Simulation summary

compound	space group	case	experimental value	theory	remark	result
Zn6SeS2Te3	P31m	-	-	DFT-PBEsol	-	lowest optical phonon at the zone centre (negative if imaginary) 47.04 cm⁻¹
InSbSe2Te	R3m	-2% biaxial strain in the (0001) plane	-	MACE-MPA-0+D3(BJ) (machine-learned potential)	without LO-TO splitting	top optical phonon 206 cm-1
NbW3S3Se5	Pm	-	-	DFT (LDA)	-	density of states within about 0.4 eV of the Fermi level 0.251 states/eV per atom
AuNiF3	R-3	-	-	PBE+U	-	largest spin moment on one atom 1.830 μB
TaTiO4	Pmmm	-	-	SCAN	-	density of states within about 0.4 eV of the Fermi level 0.426 states/eV per atom; spin polarisation near the Fermi level 43.55 %; largest spin moment on one atom 0.533 μB
Zr4Si3Ge	P2/m	on the lattice of Ti4Si3Ge	-	rev-vdW-DF2	-	density of states within about 0.2 eV of the Fermi level 0.309 states/eV per atom
Ni2InSb	Pmn21	-	-	DFT-r2SCAN	-	density of states within about 0.2 eV of the Fermi level 0.357 states/eV per atom
B1 aluminium nitride	-	-	AlN (P63mc): shear modulus = 128 GPa (isotropic average), Young's modulus = 308 GPa (298 K)	BLYP	-	shear modulus (Hill average) 195.8 GPa; Young's modulus (Hill average) 454.7 GPa; energy relative to the wurtzite structure 292.3 meV/atom